{"formula": "wurtzite ZnO", "sg": "P63mc", "case": "interstitial Na, charge +1, no free-carrier scattering, 1e20 defects/cm³, 300 K, relaxation-time approximation", "xc": "r2SCAN + T-matrix and Boltzmann transport", "remark": "this method missed its lab check on dopants that give free carriers; the defect's scattering is probably a little low", "phonon frequency f_50 at 50% of the accumulated κ_ph [THz]": 1.8, "phonon mean free path at 50% cumulative thermal conductivity [nm]": 140}
{"formula": "α-Al2O3", "case": "arsenic at the oxygen position, neutral, 1 unpaired electron, 1e20 defects/cm³, 300 K, relaxation-time approximation", "xc": "r2SCAN + T-matrix and Boltzmann transport", "remark": "this method missed its lab check; leaves out scattering by the defect's spin or reorientation", "phonon frequency f_50 at 50% of the accumulated κ_ph [THz]": 4.1, "phonon mean free path at 50% cumulative thermal conductivity [nm]": 39}
{"formula": "cubic diamond (C)", "case": "interstitial argon atom, neutral, 1e20 defects/cm³, 300 K, relaxation-time approximation", "xc": "PBEsol (partly with r2SCAN force constants) + T-matrix and Boltzmann transport", "remark": "the same calculation in r2SCAN missed its lab check; from a small supercell, whose images affect the defect strongly", "phonon frequency f_50 at 50% of the accumulated κ_ph [THz]": 5.0, "phonon mean free path at 50% cumulative thermal conductivity [nm]": 1900}
{"formula": "3C-SiC", "sg": "F-43m", "case": "W on Si's site, neutral, 2 unpaired electrons, 1e20 defects/cm³, 300 K, relaxation-time approximation", "xc": "PBEsol (partly with r2SCAN force constants) + T-matrix and Boltzmann transport", "remark": "the same calculation in r2SCAN missed its lab check; leaves out scattering by the defect's spin or reorientation; from a small supercell, whose images affect the defect strongly; the force constants are rough; sensitive to a small gap between the defect's levels", "phonon frequency f_50 at 50% of the accumulated κ_ph [THz]": 5.9, "phonon mean free path at 50% cumulative thermal conductivity [nm]": 120}